Calculated properties

[PBEsol ΔSCF on r2SCAN+rVV10 geometries] α-cristobalite SiO2(101) with 2.4 OSiMe3 and 2.4 OH per nm², O atom (in N2O; bonded to N, and to Si of the surface) of reacted N2O (turned into CH3N2O (with CH3 from the slab, on Si)), coverage 0.61 per nm² (remark: not checked against measurements; one of several forms of this termination; other products may be lower): O 1s XPS chemical shift referenced to the O atom bonded to N in the free N2O molecule = -4.32 eV
[HSE06 ΔSCF on r2SCAN geometries] In2O3 in the amorphous phase, O atom (neighbours In at 2.11 Å (which has 5 O), In at 2.15 Å (5 O), In at 2.27 Å (6 O), In at 2.36 Å (6 O)), no defects, quench #1 (remark: not checked against measurements; a learned potential made the glass): O 1s core-level shift (CLS) from the mean O binding energy in the pristine film = 0.09 eV
[r2SCAN ΔSCF on HSE06 geometries] HfO2/SiO2 gate stack on Si(110), O atom (bonded to 2 Si at 1.64 to 1.67 Å and 1 Hf at 2.21 Å; 0.5 Å into the amorphous SiO2 from the SiO2/HfO2 interface nearest the channel's upper face) in a stack (remark: atoms' shifts narrowly missed their lab check; one small model of the interface): O 1s core-level shift relative to the mean binding energy inside the amorphous SiO2 on the channel's top face = 0.77 eV
[HSE06 ΔSCF on r2SCAN geometries] amorphous oxide with a metal composition of In:Ga:Zn = 3:1:1, O atom (neighbours Zn at 1.92 Å (which has 4 O), Zn at 1.94 Å (4 O), Zn at 1.96 Å (4 O), In at 2.17 Å (6 O); 2.98 Å from the defect) at an O vacancy (charge 0; the missing O was bonded to 2 In and 2 Zn; nearest metals In at 1.7 Å, Zn at 2.1 Å, In at 2.2 Å, Zn at 2.6 Å and Ga at 3.2 Å) (remark: not checked against measurements; a learned potential made the glass): O 1s core-level shift (CLS) from the mean O binding energy in the pristine film = 0.10 eV
[r2SCAN ΔSCF] a-InGaZnO4 at a low density of 5.24 g/cm³, O atom (neighbours Zn at 1.90 Å (which has 3 O), Zn at 1.90 Å (3 O), Zn at 1.95 Å (4 O); 2.81 Å from the defect) at an O vacancy holding one H (charge +1; as H on metal; the missing O was bonded to 1 In and 2 Zn; nearest metals In at 1.9 Å, Zn at 2.2 Å, Zn at 2.3 Å, Zn at 3.3 Å and In at 4.1 Å) (remark: not checked against measurements; a learned potential made the glass; includes a lasting rearrangement of the glass; without the cell's charged background, about 0.2 eV higher per unit of positive charge): O 1s core-level shift (CLS) from the mean O binding energy in the pristine film = -0.30 eV
[PBEsol ΔSCF on HSE06 geometries] HfO2 on InGaZn4O7 (both amorphous), O atom (bonded to 3 Zn at 1.96 to 2.17 Å and 1 In at 2.13 Å; 2.8 Å into the amorphous InGaZn4O7 from the interface) in a stack (remark: atoms' shifts narrowly missed their lab check; one small model of the interface): O 1s binding energy shift relative to the average inside the amorphous InGaZn4O7 = -0.49 eV, initial-state contribution to the O 1s core-level shift relative to the mean line inside the amorphous InGaZn4O7 = -0.49 eV, ΔBE(O 1s) from final-state screening (vs. a-InGaZn4O7 interior average) = 0.00 eV
[r2SCAN ΔSCF on HSE06 geometries] layer of (100)-oriented o-Hf0.5Zr0.5O2 with an amorphous Al2O3 underlayer, O atom (bonded to 2 Hf at 2.10 to 2.27 Å and 2 Zr at 2.13 to 2.26 Å; 5.4 Å into the orthorhombic Hf0.5Zr0.5O2 from the interface) in a stack (remark: atoms' shifts narrowly missed their lab check; one small model of the interface; the alloy is an ordered stand-in): ΔEB(O 1s) relative to the average in the orthorhombic Hf0.5Zr0.5O2 interior = 0.21 eV
[PBEsol ΔSCF on HSE06 geometries] monoclinic HfO2(001) on amorphous SiO2, O atom (bonded to 2 Hf at 1.92 to 1.93 Å with an angle of 139°; 2.3 Å from the defect's centre; 0.3 Å into the monoclinic HfO2 from the interface) at interstitial H (charge -1; 1.2 Å into the monoclinic HfO2 from the interface) in a stack (remark: atoms' shifts narrowly missed their lab check; one small model of the interface): shift in the oxygen 1s binding energy from its average in the interior of the monoclinic HfO2 in the structure without the defect = -1.04 eV, initial-state contribution to the O 1s core-level shift relative to the average line inside defect-free monoclinic HfO2 = -1.08 eV, final-state contribution to the O 1s core-level shift relative to the average line inside defect-free monoclinic HfO2 = 0.04 eV
[HSE06 ΔSCF on r2SCAN geometries] amorphous oxide with a metal composition of In:Ga:Zn = 2:2:1, O atom (of a hydroxyl; neighbours Zn at 1.99 Å (which has 4 O), In at 2.26 Å (6 O), In at 2.47 Å (4 O); H at 0.969 Å; 0.97 Å from the defect) at interstitial H (charge -1; as a hydroxyl; nearest metals Zn at 2.2 Å, In at 2.5 Å, In at 2.6 Å, Ga at 2.7 Å and Zn at 2.7 Å) (remark: a learned potential made the glass; metals trap two of the electrons, and in HSE06 such forms are almost never as stable as charge +1; includes a lasting rearrangement of the glass; without the cell's charged background, about 0.2 eV higher per unit of positive charge): O 1s core-level shift (CLS) from the mean O binding energy in the pristine film = 1.76 eV
[r2SCAN ΔSCF] amorphous oxide with a metal composition of In:Ga:Zn = 5:1:3, O atom (of a hydroxyl; neighbours In at 2.19 Å (which has 6 O), In at 2.21 Å (6 O), In at 2.44 Å (6 O); H at 0.966 Å; 0.97 Å from the defect) at interstitial H (charge +1; as a hydroxyl; nearest metals Zn at 2.3 Å, In at 2.6 Å, In at 2.7 Å, In at 2.7 Å and Zn at 3.0 Å) (remark: a learned potential made the glass; without the cell's charged background, about 0.2 eV higher per unit of positive charge): O 1s core-level shift (CLS) from the mean O binding energy in the pristine film = 1.73 eV
[PBEsol ΔSCF on HSE06 geometries] HfO2 on In2O3 (both amorphous), O atom (bonded to 1 H at 0.99 Å and 2 Hf at 2.06 to 2.12 Å; bonded to the added H; 1.7 Å into the amorphous HfO2 from the interface) at an O vacancy with added 2 H (charge +4; 0.3 Å into the amorphous In2O3 from the interface) in a stack (remark: atoms' shifts narrowly missed their lab check; one small model of the interface; includes a wider rearrangement of the stack; atoms move off their sites; the passivant doesn't stay bonded at the defect): ΔBE (O 1s, same atom, with defect minus without) = 2.14 eV, initial-state component of the O 1s CLS vs. the same atom in the defect-free cell = 1.40 eV, final-state term of ΔEB(O 1s) relative to the same atom in the defect-free model = 0.74 eV
[PBEsol ΔSCF on r2SCAN+rVV10 geometries] amorphous Al2O3 bearing 7.2 OH groups per square nanometer, O atom (bonded to C and Si, and to Al of the surface) of intact adsorbed SiMe3(OMe), 0.90 nm⁻² coverage (remark: not checked against measurements; one small patch, and a learned potential made the glass; the surface is metastable, as it has a lower form): core-level O 1s binding-energy shift (relative to O bonded to C and Si in gaseous SiMe3(OMe)) = 0.91 eV
[r2SCAN ΔSCF on HSE06 geometries] Al2O3 on InGaZn4O7 (both amorphous), O atom (bonded to 1 H at 0.96 Å, 2 Zn at 1.96 to 2.09 Å and 1 In at 2.22 Å; bonded to the added H; 2.9 Å into the amorphous InGaZn4O7 from the interface) at Si on Zn's site with added H (charge +3; 2.3 Å into the amorphous InGaZn4O7 from the interface) in a stack (remark: atoms' shifts narrowly missed their lab check; one small model of the interface; includes a wider rearrangement of the stack): ΔBE (O 1s, same atom, with defect minus without) = 2.76 eV
[HSE06 ΔSCF] Al2O3 layer on the (0001) surface of GaN, O atom (bonded to 3 Al at 1.84 to 1.90 Å; 4.2 Å from the defect's centre; 5.3 Å into the amorphous Al2O3 from the interface at the N face (000-1) of GaN) at an O vacancy (charge +2; 4.8 Å into the amorphous Al2O3 from the interface at the Ga face (0001) of GaN) in a stack (remark: atoms' shifts narrowly missed their lab check; one small model of the interface; the glass has partly ordered; includes a wider rearrangement of the stack): ΔBE (O 1s, same atom, with defect minus without) = 1.11 eV
[r2SCAN ΔSCF] amorphous InZnO_x (In/Zn = 1/5), O atom (neighbours Zn at 1.88 Å (which has 4 O), Zn at 1.93 Å (4 O), In at 2.07 Å (5 O); 3.32 Å from the defect) at an O vacancy (charge 0; the missing O was bonded to 3 In; nearest metals In at 1.8 Å, In at 1.9 Å, In at 2.3 Å, Zn at 3.1 Å and Zn at 3.2 Å) (remark: not checked against measurements; a learned potential made the glass): O 1s core-level shift (CLS) from the mean O binding energy in the pristine film = -0.56 eV
[HSE06 ΔSCF] Al2O3 film on (0001)-oriented 4H-SiC, O atom (bonded to 1 Si at 1.67 Å and 3 Al at 1.94 to 2.19 Å; 0.8 Å into the amorphous Al2O3 from the interface at the Si face (0001) of 4H-SiC) in a stack (remark: atoms' shifts narrowly missed their lab check; one small model of the interface): O 1s binding energy shift relative to the average inside the amorphous Al2O3 = -0.32 eV